Computed values

Within HSE06 on r2SCAN geometries, an O atom (bonded to 1 In and 2 Ga; 3.66 Å from the defect) at interstitial H (charge +1; as a hydroxyl; nearest metals Ga at 2.3 Å, Ga at 2.6 Å, Ga at 2.6 Å, Ga at 2.7 Å and Ga at 2.9 Å) in amorphous In-Ga oxide (In:Ga = 1:5) (remark: such values missed their lab check; a learned potential made the glass) is found to have a ¹⁷O QCC (C_Q) of 6.74 MHz.

Within r2SCAN+rVV10, SiMe4 adsorbed on bare Ru(0001) (coverage 0.99 per nm², intact) is found to have a surface deformation energy of 0.05 eV, an energy cost of distorting the adsorbate from its free geometry to its adsorbed geometry of 0.10 eV, an interaction energy of the strained adsorbate and surface in the distortion/interaction analysis of -0.77 eV and a change in nonlocal dispersion energy on adsorption of -0.48 eV.

The V_P–V_In center in cubic InP in F4̄3m, no. 216 (charge -1, spin 1/2, about C3v symmetry, nucleus: P with 4 In at 2.53 to 2.58 Å, 2.53 Å from the atom with the most spin, mean of 3 alike) was studied in HSE06 (remark: this charge is never the stable one; the isotropic part lacks core polarization), where its isotropic ³¹P hyperfine coupling constant equals 32.5 MHz and its ³¹P anisotropic hyperfine coupling constant b (A∥ = a + 2b) equals 10.1 MHz.

Within HSE06 ΔSCF on r2SCAN geometries, the Hᵢ–C_O center in ordered Hf₀.₅Zr₀.₅O₂ in Pc, no. 7 (polar orthorhombic phase, Hf and Zr in alternate (001) planes, charge -3, on the O site with 2 Hf at 2.13 to 2.25 Å and 2 Zr at 2.13 to 2.26 Å, atom: C with 2 Zr at 2.09 to 2.12 Å, 2 Hf at 2.10 to 2.15 Å and 3 O at 2.67 to 2.71 Å, part of the defect) (remark: such values missed their lab check) is found to have a C 1s binding energy minus that of carbon substituting for oxygen in charge state -2 of -0.01 eV.